Computed values

HSE06 predicts that fluorine in an interstitial position in indium gallium zinc oxide (P2/m) (with its cations ordered, in its lowest form at each charge) (remark: the same atoms are lower as another defect; the supercell may bias an open shell's anisotropy; not checked against measurements) has a slope of the formation energy with tensile biaxial strain in the (001) plane (charge +1, Fermi level at the valence band top) of -148 meV/% and a slope of the formation energy with tensile strain under uniaxial stress along [100] (charge +1, Fermi level at the valence band top) of -52 meV/%.
PBEsol gives the band of the Si-O stretch of OH bonded to Hf and Si (mixed with the motion of the slab's own bonds; one mode per cell) at the reacting site after the step O-HfCl3* + H2S → O-HfCl2(SH)* + HCl (earlier: HfCl4 binds at O-H and loses Cl as HCl) on SiO₂(101) (α-cristobalite, 4.9 single silanols/nm²) (1.6 nm² cell) (remark: not checked against measurements; the product may have lower forms; rough, from few k-points) an infrared intensity (per cell, summed over both in-plane directions) of 240 km/mol.
r2SCAN-D4//ωB97X-D3(BJ) gives the H-loss channel forming PF₂⁻ in DEA to gaseous PHF₂ (remark: not checked against measurements) a thermochemical threshold energy at 0 K of 2.42 eV.
rev-vdW-DF2//r2SCAN+rVV10 gives the etch step *NH + HCl(g) → Cl (on 1 Al) + *NH-H (HCl splitting its H-Cl bond; once the site has reacted with 1 HCl) on AlN(101̄0) (clean surface) (0.93 nm² cell) (remark: not checked against measurements) an activation barrier (from the adsorbed state) of 0.24 eV, a transition-state energy (relative to the separated reactants) of -0.30 eV and a reverse barrier of 1.81 eV.
r²SCAN gives an O atom (bonded to 1 In and 2 Ga; to 2 In and 2 Ga without the defect; 3.16 Å from the defect) at an O vacancy (charge +2; the missing O was bonded to 3 In; nearest metals In at 2.3 Å, In at 2.5 Å, In at 2.7 Å, Ga at 3.3 Å and Ga at 3.9 Å) in amorphous multicomponent oxide with In, Ga and Zn cations in a mole ratio of 1:2:1 (remark: not checked against measurements; a learned potential made the glass; without the cell's charged background, about 0.2 eV higher per unit of positive charge; with the core hole its sign may differ) an initial-state O 1s binding-energy shift (relative to its element's mean in the defect-free film) of 0.25 eV and an initial-state O 1s binding-energy shift (relative to the same atom without the defect) of 0.34 eV.
LAK on r2SCAN geometries gives an O atom (bonded to 2 In and 2 Zn at 1.92 to 2.18 Å) (the higher in coupling of 2 such) in amorphous In-Zn oxide (In:Zn = 1:3) (defect-free, quenched sample 1) (remark: such values missed their lab check; a learned potential made the glass) a quadrupole coupling C_Q of ¹⁷O of 1.57 MHz.
detailed balance with unit sticking on rev-vdW-DF2 gives SiF₄ adsorbed on the NiSi (010) facet terminated by nickel and silicon (b axis shortest, c axis longest) (remark: this method missed its lab check on binding energies) a log10 of the desorption rate constant in s⁻¹ (200 °C) of 13.2, a log10 of the desorption rate constant in s⁻¹ (300 °C) of 13.4 and a log10 of the desorption rate constant in s⁻¹ (400 °C) of 13.5.
a collision-limit estimate on CCSD(T)//PBE0-D3(BJ) with Lindemann falloff predicts that the gas-phase reaction cyclo[C(CH3)CH2CH2CHCHCH] → cyclo[C(CH3)CH2CHCHCHCH] + H (remark: not checked against measurements) has a log10 of an upper bound on the rate constant in s⁻¹ (300 °C, in 100 Pa of N2) of -12.3.
r2SCAN+rVV10 predicts that h-BN-like GaN with 16.7% Lu substitution on the cation sublattice, layers constrained to be planar (clamped to the wurtzite phase's (0001) plane at +1% biaxial strain, one quasi-random Ga40Lu8N48 cell) has a mean Bader charge of Ga of 1.68 e, a mean Bader charge of Lu of 1.95 e and a mean Bader charge of N of -1.72 e.
r²SCAN gives a substitutional aluminum atom in hafnium metal (P6₃/mmc) a magnetic moment of Al of 0.0 μB, a relaxation volume of -7.0 Å³ and a shortest Al-Hf distance of 3.08 Å.
B2GP-PLYP-D3(BJ)//ωB97X-D3(BJ) gives the gas-phase dissociative ionization e⁻ + SbHMe2 → SbMe2 + H⁺ + 2 e⁻ (remark: not checked against measurements) a thermochemical threshold energy at 0 K of 16.30 eV.
r²SCAN predicts that SnS-structured monolayer SnSe (at +4% strain along the zigzag axis with the other axis held, relaxed from a polar start) (remark: not checked against measurements) has a calculated band gap of 1.64 eV.